{"formula": "CuNiAl₁₂ intermetallic", "sg": "R3̄", "xc": "HSE06", "remark": "doubtful: it includes the strain energy of another functional's geometry", "ΔH_mix relative to NiAl₆ (R3̄) and CuAl₆ (R3̄) [meV/atom]": -0.829}